Simulation summary

C3H12AlN (space group R3m), pressure: 3 GPa; HSE06+BSE; binding energy Eb of the lowest-energy direct exciton 1.620 eV; photon energy of the first optically allowed exciton resonance 5.207 eV; index of refraction n at a wavelength of 589 nm accounting for electron-hole attraction 1.759
TeAs2 (space group P-3m1), pressure: 1 GPa; rev-vdW-DF2; volume per atom 24.5 Å3/atom
V-Nb-Mn compound V3NbMn2 (space group P4/mmm); r2SCAN meta-GGA; elastic stiffness constant C33 261.2 GPa; elastic stiffness constant C44 76.60 GPa; Poisson's ratio (Hill) 0.352; polycrystalline longitudinal sound velocity 6.487 km/s; vt (polycrystal) 3.103 km/s; Debye temperature ΘD from the average sound velocity 441.3 K
HfGeO4 (space group I-4m2); AM05; compression modulus 189 GPa; vs measured: HfGeO4 (I41/a): bulk modulus = 242 GPa
WNb2Ge2Si4 (space group C2/m); r2SCAN meta-GGA; a 12.82 Å; b 3.290 Å; cell length c 8.147 Å; calculated density 7.844 g/cm3; mean distance to the closest neighbouring atom 2.654 Å; interaxial angle β in the conventional cell 129.4 °
VPt2SSe5 (space group Cm); r2SCAN+D3(BJ); calculated VBM–CBM gap 0.00 eV
Hg2PoTe (space group P4/mmm), +2% uniaxial strain along [110]; PET-MAD-S 1.6 (machine-learned potential); energy relative to the unstrained structure 1.470 meV/atom; axial stress under uniaxial loading (tensile positive) 0.713 GPa
Ti-Zn-Au compound TiZnAu (space group I4mm); mTASK; mean density of states in a window of roughly ±0.2 eV centred on EF 0.451 states/eV per atom; avg. Fermi velocity vF 6.017 10⁵ m/s; spin polarization around the Fermi energy 20.11 %; maximum atom-resolved spin moment 1.134 Bohr magnetons
tetragonal perovskite strontium hafnate, -1.5% uniaxial strain parallel to [110]; HSE06 hybrid DFT; calculated VBM–CBM gap 5.66 eV; vs measured: unstrained SrHfO3 (cubic perovskite, Pm-3m): band gap = 6.1 eV
C6H8Tl2O4 (space group P-1); DFT-LDA; calculated VBM–CBM gap 2.67 eV
SrGe2I6 (space group C2/m); r2SCAN meta-GGA; conduction-band effective mass 0.48 m_e
Mg4S2I3Br (space group Cm); HSE06+D3(BJ); calculated minimum direct band gap 3.326 eV; hole effective mass (harmonic mean over directions) 0.504 m_e; G_VRH 18.95 GPa; isotropic Young's modulus in the Voigt–Reuss–Hill (VRH) scheme 47.56 GPa; Poisson's ratio (Hill) 0.255
hexagonal lanthanum oxysulfide (space group P-3m1); r2SCAN meta-GGA; minimum optical phonon frequency ω_min at the Γ point (imaginary modes negative) 103.2 1/cm
C8H7NO2 (space group P2_1), pressure: 1 GPa; G0W0+BSE; binding energy Eb of the lowest-energy direct exciton 2.282 eV; photon energy of the first optically allowed exciton resonance 3.668 eV
Ag3VO4 (space group P-43m), on the lattice of Ag3PO4; HSE06 hybrid DFT; calculated minimum direct band gap 2.633 eV
Ca2Cu2BiSb (calcium copper bismuth antimonide) (space group P-4m2); BEEF-vdW; mean density of states in a window of roughly ±0.4 eV centred on EF 0.072 states/eV per atom